First-principles data

In the lab, SiC (phase not stated) shows a formation enthalpy of -15 kcal/mol, or -0.325 eV/atom (298 K). According to DFT-r2SCAN, SiC (P63/mmc) (remark: doubtful: it includes the strain energy of another functional's geometry) has an energy of formation of 0.5 eV per atom. At the RPBE level, Br₄CoNi (P2/m) (remark: doubtful: it includes the strain energy of another functional's geometry) shows an energy of formation of -0.3 eV per atom.